At the PBE level, HfZrW<sub>2</sub>S<sub>8</sub> (C2/m) shows a V/N of 20.5 Å^3/atom.
At the r2SCAN level, BaCaTi<sub>2</sub>O<sub>6</sub> (P4/mmm) (pressurized to 12 GPa) (remark: doubtful) shows a hole conductivity effective mass (directional harmonic mean) of 1.166 m_0.